First-principles data

According to ωB97X-D3(BJ), gaseous InClBr2⁻ (doublet, anion of: dibromochloroindium) has a In-Cl distance of 2.427 Å, a In-Br distance (center to ligand) of 2.568 Å, a Br-In-Br angle of 108 degrees and a Br-In-Cl angle of 107 degrees.

At the ωB97X-D3(BJ) level, the gas-phase protolysis InCl3 + CH3OH → In(CH3O)Cl2 + HCl shows a In-Cl distance (reacting bond in the first reactant) of 2.28 Å, a In-Cl Mayer bond order (reacting bond in the first reactant) of 1.06, a Hirshfeld charge on the In in the first reactant of 0.67 e, a H-O distance (reacting bond in the second reactant) of 0.96 Å and a H-O Mayer bond order (reacting bond in the second reactant) of 0.98.

According to ωB97X-D3(BJ), gaseous InCl3(NMe3)⁻ (doublet, anion of: trichloro(trimethylamine)indium) has a In-Cl distance (center to ligand) of 2.542 Å, a In-N distance of 2.441 Å, a Cl-In-Cl angle of 119 degrees and a Cl-In-N angle of 85 degrees.

According to ωB97X-D3(BJ), the transition state of the gas-phase abstraction InCl3 + CH3 → InCl2 + CH3Cl (doublet path) has a In-Cl distance (breaking bond) of 2.45 Å, a In-Cl Mayer bond order (breaking bond) of 0.76, a C-Cl distance (forming bond) of 2.15 Å and a C-Cl Mayer bond order (forming bond) of 0.43.

According to ωB97X-D3(BJ), the gas-phase formation of In(SiCl3)Cl2 and HCl from InCl3 and SiHCl3 by silylation has a In-Cl distance (reacting bond in the first reactant) of 2.28 Å, a In-Cl Mayer bond order (reacting bond in the first reactant) of 1.06, a Hirshfeld charge on the In in the first reactant of 0.67 e, a H-Si distance (reacting bond in the second reactant) of 1.47 Å and a H-Si Mayer bond order (reacting bond in the second reactant) of 0.94.

At the ωB97X-D3(BJ) level, gaseous InCl(OH2)⁺ (doublet, cation of: aquachloroindium) shows a In-Cl distance of 2.282 Å, a In-O distance of 2.262 Å and a Cl-In-O angle of 98 degrees.

According to ωB97X-D3(BJ), the gas-phase reaction between InCl3 and SiH2 yielding the insertion product In(SiH2Cl)Cl2 has a In-Cl distance (broken bond, in the product) of 3.72 Å, a In-Cl Mayer bond order (broken bond, in the product) of 0.03, a In-Si distance (new bond in the product) of 2.53 Å, a In-Si Mayer bond order (new bond in the product) of 0.91, a Si-Cl distance (new bond in the product) of 2.05 Å and a Si-Cl Mayer bond order (new bond in the product) of 1.15.

According to ωB97X-D3(BJ), gaseous InCl2(OH2) (name: aquadichloroindium) has a In-Cl distance (center to ligand) of 2.369 Å, a In-O distance of 2.384 Å, a Cl-In-Cl angle of 115 degrees and a Cl-In-O angle of 86 degrees.